Simulation summary

Y2Si4CN6 in P21/c (site: Y2) was studied in r2SCAN+U, at the excited state's structure, where its depth of the Ce³⁺ 5d level below the conduction band minimum equals 0.83 eV.

Within PBEsol, at the excited state's structure, Gd3NCl6 in P-1 is found to have a depth of the Ce³⁺ 5d level below the conduction band minimum of 0.65 eV.